crystal & symmetry & method & DC dielectric constant specified in the AMSET settings & effective polar phonon energy [meV] \\
\hline
ordered AgIn$_{0.5}$Al$_{0.5}$O$_{2}$ & P$\bar{3}$m1 & phonons at Γ and the response to a field (r2SCAN) & 9.8 & 63 \\